Simulation summary

compound & space group & theory & result \\
\hline
ScZrTe4 & P2/m & r2SCAN+rVV10 & Sc 3d partial density of states at the Fermi level per eV per Sc atom 0.15; Zr 4d partial density of states at the Fermi level per eV per Zr atom 0.20; Te 5s partial density of states at the Fermi level per eV per Te atom 0.006; Te 5p partial density of states at the Fermi level per eV per Te atom 0.43 \\
Pb4Th5 & No. 193 & r2SCAN meta-GGA & Th 6d partial density of states at the Fermi level per eV per Th atom 0.70; Th 5f partial density of states at the Fermi level per eV per Th atom 0.21; Pb 6s partial density of states at the Fermi level per eV per Pb atom 0.009; Pb 6p partial density of states at the Fermi level per eV per Pb atom 0.22 \\
AgSb3S6 & P21/m & r2SCAN meta-GGA & Ag 4d partial density of states at the Fermi level per eV per Ag atom 0.31; Sb 5s partial density of states at the Fermi level per eV per Sb atom 0.20; Sb 5p partial density of states at the Fermi level per eV per Sb atom 0.095; S 3p partial density of states at the Fermi level per eV per S atom 0.47 \\
Sc2La2Si2O & No. 139 & r2SCAN meta-GGA & La 5d partial density of states at the Fermi level per eV per La atom 0.45; La 4f partial density of states at the Fermi level per eV per La atom 0.075; Sc 3d partial density of states at the Fermi level per eV per Sc atom 0.65; Si 3p partial density of states at the Fermi level per eV per Si atom 0.15; O 2p partial density of states at the Fermi level per eV per O atom 0.028 \\